First-principles data

We ran PET-MAD-S 1.6 (machine-learned potential) on Lu2F3Cl3 (P-6m2, no. 187) and found that its min. optical phonon freq. at Γ (imag. as negative) is -151.6 1/cm.
We ran PET-OMAD-S (machine-learned potential) on ordered In0.5Ga0.5P0.5As0.5 (P3m1, no. 156) (under uniaxial strain of +1.5% in the [0001] direction) and found that its min. optical phonon freq. at Γ (imag. as negative) is 51.35 1/cm.
When VTaNbC3 (P3m1, no. 156) is calculated with PET-OMat-S (machine-learned potential), the min. optical phonon freq. at Γ (imag. as negative) is 104.7 1/cm.
We ran DFT-PBEsol on ordered Ge0.5Si2.5N4 (R-3m, no. 166) (biaxially strained by -1% in the (0001) plane) and found that its min. optical phonon freq. at Γ (imag. as negative) is 224.8 1/cm, its mean clamped-ion dielectric constant is 5.493, its directionally averaged long-wavelength refractive index is 2.344 and its n_e − n_o is 0.043.
We ran SevenNet-0 (machine-learned potential) on rhombohedral In2O3 and found that its min. optical phonon freq. at Γ (imag. as negative) is 114.1 1/cm.
When TaMoC2 (Pmm2) is calculated with SevenNet-l3i5 (machine-learned potential), the min. optical phonon freq. at Γ (imag. as negative) is 80.79 1/cm.
We ran DFT-PBE on GaAlP2 (P3m1) (at 2 GPa) and found that its min. optical phonon freq. at Γ (imag. as negative) is 89.91 1/cm.
When Mo2RuN3 (P-6m2) is calculated with DFT-PBEsol, the min. optical phonon freq. at Γ (imag. as negative) is -183.9 1/cm.